Task: estimate the r2SCAN with half a core hole result for an O atom (neighbours Zn at 1.89 Å (which has 4 O), Zn at 1.91 Å (3 O), In at 2.07 Å (5 O); 2.46 Å from the defect) at an O vacancy (charge 0; the missing O was bonded to 1 In, 1 Ga and 1 Zn; nearest metals In at 1.4 Å, Ga at 1.6 Å, Zn at 2.3 Å, Zn at 2.8 Å and Zn at 3.0 Å) in amorphous form of InGaZnO4 (1 eV broadening, energy scale calibrated to ZnO's measured peak) (remark: such values missed their lab check; a learned potential made the glass).
Answer: leading-edge position of the O K-edge XAS at σ_abs = 0.25 Mb 531.49 eV, normalized first moment of the O K-edge XAS spectrum over 528–548 eV 538.57 eV and energy position E_max of the only O K-edge XAS maximum 536.4 eV